DFT results

We ran PBEsol ΔSCF on HSE06 geometries on a Si atom (bonded to 4 O at 1.60 to 1.63 Å; 1.7 Å into the amorphous SiO2 from the interface) in a stack of SiO₂/Si(111) (remark: atoms' shifts narrowly missed their lab check; one small model of the interface; the frozen core made Si's shifts 12% too large in test molecules; includes this model's interface dipole) and found that its Si 2p BE shift (reference: mean Si⁰ peak position inside the Si layer) is 3.06 eV, its initial-state Si 2p CLS (vs. Si interior average) is 1.20 eV and its final-state contribution to the Si 2p core-level shift relative to the mean line inside the silicon is 1.86 eV.